When TaNbSi<sub>2</sub>As<sub>2</sub> (No. 99) is calculated with HSE06 hybrid DFT, the frequency of the lowest Γ-point optical mode (negative values denote imaginary frequencies) is 95.78 cm⁻¹.